Computed values

reaction IrCp(CO)2(g) + 23/2 N2O(g) → Ir(s) + 5 CO2(g) + 2 CO(g) + H2(g) + 23/2 N2(g) + 3/2 H2O(g) by CCSD(T) with measured sublimation enthalpies => reaction enthalpy at 298 K -34.80 eV
electron-impact ion-pair formation from gas-phase InCl2Br giving InClBr⁺ and Cl⁻ by PBE0-D3(BJ)//ωB97X-D3(BJ) (remark: not checked against measurements) => thermochemical threshold energy at 0 K 8.04 eV
Hf2Ni2Sn (space group #127) by DFT-r2SCAN (remark: not checked against measurements; the lattice has imaginary phonons at 295 K in one or more functionals) => share of the Fermi surface area (open sheets) 89 %, share of the Fermi surface area (closed hole pockets) 9 %, share of the Fermi surface area (closed electron pockets) 3 %
gas-phase reaction Rh(acac)(chd) + H2 → RhH(chd) + Hacac, acac: acetylacetonato, chd: 1,3-cyclohexadiene by ωB97M-V//PBE0-D3(BJ) (remark: not checked against measurements) => reaction enthalpy at 298 K 167.7 kJ/mol, Gibbs energy of reaction at 298 K and 1 bar 142 kJ/mol, Gibbs energy of reaction at 500 K and 1 bar 123 kJ/mol, Gibbs energy of reaction at 700 K and 1 bar 105 kJ/mol